{"compound": "orthorhombic YNi₃Al₂", "space_group": "Cmmm, no. 65", "method": "PET-OMat-S (machine-learned potential)", "mean atomic volume [Å^3/atom]": 15}
{"compound": "cubic InFeIr₂", "space_group": "Fm-3m, no. 225", "method": "PBEsol", "D(E) averaged from about 0.4 eV below to about 0.4 eV above E_F [states/eV per atom]": 0.992, "spin polarisation near the Fermi level [%]": -69.25, "largest single-site spin moment (m_max) [μB]": 3.151}
{"compound": "trigonal Bi₂Se₃", "space_group": "P31c, no. 159", "system": "(10-10)-plane biaxial strain: +1%", "experiment": "Bi2Se3 (R-3m): hole mass = 0.25 m_e (1e+19 carriers per cm³, density-of-states, p-type, approximate)", "method": "PBEsol", "remark": "doubtful: the gap is so narrow that the bands may be inverted", "hole eff. mass (directional harmonic avg.) [m₀]": 0.391}
{"compound": "hexagonal TlPbGeO₃F", "space_group": "P-6m2, no. 187", "method": "HSE06+BSE", "E_b (lowest direct exciton) [eV]": 0.721, "optical gap (lowest bright exciton) [eV]": 3.260, "589 nm refractive index with excitonic contributions included": 2.346}
{"compound": "PtAu4Ag4", "space_group": "I4/mmm", "method": "EAM (force field)", "Hill-averaged shear modulus G_H [GPa]": 35.78, "Young's modulus (Voigt–Reuss–Hill average) [GPa]": 99.42, "c11 [GPa]": 218.2, "c12 [GPa]": 103.2, "c13 [GPa]": 134.8, "c33 [GPa]": 170.0}
{"compound": "orthorhombic ordered Hg₀.₂Zn₀.₈S₀.₆Se₀.₄", "space_group": "Imm2, no. 44", "method": "PET-MAD-S 1.6 (machine-learned potential)", "E_form [eV per atom]": -0.8}
{"compound": "orthorhombic Mn₃Fe₃PdNi", "space_group": "Cmcm, no. 63", "method": "r2SCAN", "D(E) averaged from about 0.4 eV below to about 0.4 eV above E_F [states/eV per atom]": 0.661, "spin polarisation near the Fermi level [%]": -59.75, "largest single-site spin moment (m_max) [μB]": 3.590}
{"compound": "monoclinic La₃Si₄Sn₂", "space_group": "C2/m, no. 12", "method": "PBEsol", "D(E) averaged from about 0.2 eV below to about 0.2 eV above E_F [states/eV per atom]": 0.564}
{"compound": "orthorhombic In₃S₄", "space_group": "Cmmm, no. 65", "system": "-2% uniaxial strain parallel to [010]", "method": "r2SCAN", "D(E) averaged from about 0.2 eV below to about 0.2 eV above E_F [states/eV per atom]": 0.134, "stress along the uniaxial loading direction (positive for tension) [GPa]": -2.218}
{"compound": "monoclinic BaHfSb₂O₈", "space_group": "C2/m, no. 12", "system": "+1.5% biaxial strain in (001), no Poisson relaxation", "method": "LMBJ", "remark": "doubtful", "m_e* [m₀]": 0.68}
{"compound": "monoclinic C₂H₆N₄O₂", "space_group": "P2₁/c, no. 14", "method": "r2SCAN+rVV10", "remark": "doubtful", "m_e* [m₀]": 1.73}
{"compound": "cubic MoCr₄Mg", "space_group": "F-43m, no. 216", "method": "PET-OMat-S (machine-learned potential)", "Hill-averaged shear modulus G_H [GPa]": 88.46, "Young's modulus (Voigt–Reuss–Hill average) [GPa]": 229.4, "c11 [GPa]": 290.9, "c12 [GPa]": 136.4, "c44 [GPa]": 96.84, "Poisson's ratio (Voigt–Reuss–Hill average)": 0.297}